Computed values

[vdW-DF] LaYAg2 (space group Fm-3m), Pt substituting for Ag, 1 in 16 (remark: doubtful: it includes the strain energy of another functional's geometry): energy of substitution = -2.04 eV
[r²SCAN+D3(BJ)-ATM] ilmenite CdSnO3 (space group R-3), S substituting for O, 1 in 24 (remark: doubtful: it includes the strain energy of another functional's geometry): energy of substitution = 2.75 eV
[r²SCAN+SOC] AlNb2V3 (space group R-3m), W_V center, on 1 of 12 sublattice sites (remark: doubtful: it includes the strain energy of another functional's geometry): energy of substitution = 0.03 eV
[optB86b-vdW] Ga2Ir (space group P-62m), In_Ga center (12-fold site), on 1 of 18 sublattice sites (remark: doubtful: it includes the strain energy of another functional's geometry): energy of substitution = 0.94 eV
[PET-OMat-S (machine-learned potential)] beta-mercuric sulfide (space group F-43m), As_Hg center, on 1 of 27 sublattice sites: energy of substitution = 0.79 eV
[PBEsol] Ru4Sc3V (space group P4/mmm), Zr_Sc center (14-fold site), on 1 of 12 sublattice sites: energy of substitution = -0.29 eV
[r²SCAN+SOC] A15 V3Ge (space group Pm-3n), As substituting for Ge, 1 in 8: energy of substitution = -0.62 eV
[r²SCAN+rVV10] Fe3Ge (space group Pm-3m), Li substituting for Ge, 1 in 8: energy of substitution = 1.16 eV